Calculated properties

| crystal | system | method | remark | εr^S (static, mean) | εaa(0) at fixed strain, a being the long axis | low-frequency dielectric constant along [010], clamped cell | low-frequency dielectric constant along [001], the polar axis, at constant strain |
|---|---|---|---|---|---|---|---|
| Ba-substituted polar orthorhombic ZrO2 with Ba on 9.38% of cation sites and 4.69% of the O sites vacant to compensate it | zero stress, one Zr29Ba3O61 special quasirandom structure (SQS) | r2SCAN+rVV10 | the polar phase is strongly distorted | 28.2 | 25.3 | 27.3 | 32.1 |